Calculations on a Ga atom (bonded to 5 O; 3.94 Å from the defect) at an O vacancy (charge +2; the missing O was bonded to 1 Ga and 2 Zn; nearest metals Ga at 2.0 Å, Ga at 3.0 Å, Zn at 3.0 Å, Zn at 3.0 Å and Ga at 3.1 Å) in a-InGaZnO₄ model prepared by cooling at 270 K/ps with r2SCAN (remark: not checked against measurements; a learned potential made the glass; includes a lasting rearrangement of the glass; without the cell's charged background, about 0.2 eV higher per unit of positive charge; with the core hole its sign may differ) yield an initial-state Ga 1s binding-energy shift (relative to its element's mean in the defect-free film) of -0.14 eV and an initial-state Ga 1s binding-energy shift (relative to the same atom without the defect) of 0.17 eV. Calculations on a Ga atom (neighbours O at 1.82, 1.85, 1.91 and 1.92 Å; nearest metal Zn at 2.96 Å) in amorphous phase of In-Ga-Zn-O with 1:1:4 cation stoichiometry (quenched, defect-free, sample ID 3) with r2SCAN (remark: not checked against measurements; a learned potential made the glass) yield an initial-state Ga 1s binding-energy shift (relative to its element's mean in the defect-free film) of 0.17 eV. With r2SCAN, we obtain for a Ga atom (bonded to 4 O; to 5 O without the defect; 2.66 Å from the defect) at interstitial H (charge +1; as a hydroxyl; nearest metals Ga at 2.4 Å, Ga at 2.4 Å, Ga at 2.7 Å, Ga at 2.7 Å and Ga at 2.7 Å) in amorphous Ga₂O₃ (remark: not checked against measurements; a learned potential made the glass; without the cell's charged background, about 0.2 eV higher per unit of positive charge; with the core hole its sign may differ) an initial-state Ga 1s binding-energy shift (relative to its element's mean in the defect-free film) of -0.12 eV and an initial-state Ga 1s binding-energy shift (relative to the same atom without the defect) of 0.35 eV. Calculations on a Ga atom (bonded to 5 O; 3.65 Å from the defect) at interstitial H (charge +1; as a hydroxyl; nearest metals In at 2.6 Å, In at 2.7 Å, Ga at 2.8 Å, In at 2.8 Å and Ga at 2.9 Å) in In-Ga-O in the amorphous phase (In:Ga at. ratio 1:1) with r2SCAN (remark: not checked against measurements; a learned potential made the glass; without the cell's charged background, about 0.2 eV higher per unit of positive charge; with the core hole its sign may differ) yield an initial-state Ga 1s binding-energy shift (relative to its element's mean in the defect-free film) of 0.14 eV and an initial-state Ga 1s binding-energy shift (relative to the same atom without the defect) of 0.05 eV. Calculations on a Ga atom (bonded to 4 O and 1 H; to 5 O without the defect; 1.94 Å from the defect) at an O vacancy holding one H (charge -1; as H on metal; the missing O was bonded to 3 Ga; nearest metals Ga at 1.9 Å, Ga at 1.9 Å, Ga at 2.3 Å, Zn at 3.2 Å and Ga at 3.3 Å) in Ga-Zn-O in the amorphous phase (Ga:Zn at. ratio 2:1) with r2SCAN (remark: not checked against measurements; a learned potential made the glass; metals trap two of the electrons, and in HSE06 such forms are almost never as stable as charge +1; without the cell's charged background, about 0.2 eV higher per unit of positive charge; with the core hole its sign may differ) yield an initial-state Ga 1s binding-energy shift (relative to its element's mean in the defect-free film) of 0.84 eV and an initial-state Ga 1s binding-energy shift (relative to the same atom without the defect) of 0.54 eV. With r2SCAN, we obtain for a Ga atom (bonded to 5 O; to 4 O without the defect; 2.35 Å from the defect) at interstitial H (charge -1; as a hydroxyl; nearest metals Ga at 2.3 Å, In at 2.5 Å, In at 2.7 Å, In at 2.9 Å and Zn at 3.2 Å) in amorphous In-Ga-Zn oxide (In:Ga:Zn = 2:2:1) (remark: not checked against measurements; a learned potential made the glass; metals trap two of the electrons, and in HSE06 such forms are almost never as stable as charge +1; without the cell's charged background, about 0.2 eV higher per unit of positive charge; with the core hole its sign may differ) an initial-state Ga 1s binding-energy shift (relative to its element's mean in the defect-free film) of -0.01 eV and an initial-state Ga 1s binding-energy shift (relative to the same atom without the defect) of 0.06 eV. With r2SCAN, we obtain for a Ga atom (bonded to 5 O; 2.27 Å from the defect) at interstitial H (charge -1; as a hydroxyl; nearest metals Ga at 2.3 Å, Ga at 2.4 Å, In at 2.6 Å, Ga at 2.8 Å and Ga at 3.0 Å) in In-Ga-O in the amorphous phase (In:Ga at. ratio 1:5) (remark: not checked against measurements; a learned potential made the glass; metals trap two of the electrons, and in HSE06 such forms are almost never as stable as charge +1; without the cell's charged background, about 0.2 eV higher per unit of positive charge; with the core hole its sign may differ) an initial-state Ga 1s binding-energy shift (relative to its element's mean in the defect-free film) of -0.07 eV and an initial-state Ga 1s binding-energy shift (relative to the same atom without the defect) of -0.20 eV. Calculations on a Ga atom (bonded to 4 O; 3.63 Å from the defect) at interstitial H (charge -1; as a hydroxyl; nearest metals Ga at 2.4 Å, Zn at 2.4 Å, Zn at 2.7 Å, Zn at 3.1 Å and Zn at 3.2 Å) in Ga-Zn-O in the amorphous phase (Ga:Zn at. ratio 1:1) with r2SCAN (remark: not checked against measurements; a learned potential made the glass; metals trap two of the electrons, and in HSE06 such forms are almost never as stable as charge +1; includes a lasting rearrangement of the glass; without the cell's charged background, about 0.2 eV higher per unit of positive charge; with the core hole its sign may differ) yield an initial-state Ga 1s binding-energy shift (relative to its element's mean in the defect-free film) of -0.14 eV and an initial-state Ga 1s binding-energy shift (relative to the same atom without the defect) of -0.23 eV. With r2SCAN, we obtain for a Ga atom (neighbours O at 1.84, 1.86, 1.87, 1.88 and 2.14 Å; nearest metal Zn at 3.05 Å; 2.36 Å from the defect) at interstitial H (charge +1; as a hydroxyl; nearest metals Ga at 2.4 Å, In at 2.4 Å, Zn at 2.5 Å, Ga at 2.6 Å and Ga at 2.9 Å) in amorphous phase of In-Ga-Zn-O with 2:3:1 cation stoichiometry (remark: not checked against measurements; a learned potential made the glass; without the cell's charged background, about 0.2 eV higher per unit of positive charge; with the core hole its sign may differ) an initial-state Ga 1s binding-energy shift (relative to its element's mean in the defect-free film) of 0.08 eV and an initial-state Ga 1s binding-energy shift (relative to the same atom without the defect) of 0.61 eV. With r2SCAN, we obtain for a Ga atom (bonded to 5 O; 3.97 Å from the defect) at an O vacancy holding two H (charge 0; as two H on metals; the missing O was bonded to 4 Ga; nearest metals Ga at 1.6 Å, Ga at 2.1 Å, Ga at 2.3 Å, Ga at 2.3 Å and Ga at 3.2 Å) in In-Ga-O in the amorphous phase (In:Ga at. ratio 1:2) (remark: not checked against measurements; a learned potential made the glass; with the core hole its sign may differ) an initial-state Ga 1s binding-energy shift (relative to its element's mean in the defect-free film) of 0.08 eV and an initial-state Ga 1s binding-energy shift (relative to the same atom without the defect) of -0.03 eV. Calculations on a Ga atom (bonded to 4 O; 3.89 Å from the defect) at an O vacancy holding one H (charge -1; as H on metal; the missing O was bonded to 3 Ga; nearest metals Ga at 1.4 Å, Zn at 2.0 Å, Ga at 2.3 Å, Zn at 3.0 Å and Ga at 3.2 Å) in amorphous phase of In-Ga-Zn-O with 1:2:1 cation stoichiometry with r2SCAN (remark: not checked against measurements; a learned potential made the glass; metals trap two of the electrons, and in HSE06 such forms are almost never as stable as charge +1; without the cell's charged background, about 0.2 eV higher per unit of positive charge; with the core hole its sign may differ) yield an initial-state Ga 1s binding-energy shift (relative to its element's mean in the defect-free film) of 0.10 eV and an initial-state Ga 1s binding-energy shift (relative to the same atom without the defect) of 0.28 eV. With r2SCAN, we obtain for a Ga atom (bonded to 4 O; 3.67 Å from the defect) at an O vacancy holding one H (charge +1; as H on metal; the missing O was bonded to 3 In; nearest metals In at 1.8 Å, In at 2.2 Å, In at 2.3 Å, In at 3.2 Å and In at 3.6 Å) in amorphous In-Ga-Zn oxide (In:Ga:Zn = 10:1:1) (remark: not checked against measurements; a learned potential made the glass; without the cell's charged background, about 0.2 eV higher per unit of positive charge; with the core hole its sign may differ) an initial-state Ga 1s binding-energy shift (relative to its element's mean in the defect-free film) of 0.39 eV and an initial-state Ga 1s binding-energy shift (relative to the same atom without the defect) of 0.08 eV.